Computed values

formula	space group	theory	computed band gap [eV]
MgP4Si2Zn	P2221, orthorhombic	hybrid DFT (HSE06)	2.00
Ga3N4Sc	Pm-3m, cubic	DD-r2SCANH with spin-orbit coupling	1.39
CdMg3S4	Cmmm, orthorhombic	DD-r2SCANH with spin-orbit coupling	3.32
Rh3Te8	R-3	DFT (PBE)	0.00
KPSr	F-43m, cubic	DFT (r2SCAN)	1.67
AlBaHSn	P3m1, trigonal	hybrid DFT (HSE06)	1.08
CCuN2	Cmcm, orthorhombic	hybrid DFT (HSE06)	0.00
F4KTi	P4/mmm, tetragonal	r2SCAN+rVV10	0.91
AsO5Ta	P4/n, tetragonal	DFT (PBE)	3.47
O3PbTh	Pm-3m, cubic	HSE06 with spin-orbit coupling	0.98
Ba2IrO6Sc	Fm-3m, cubic	DFT (r2SCAN)	0.00
CsCuK2O2	I4/mmm, tetragonal	hybrid DFT (HSE06)	2.93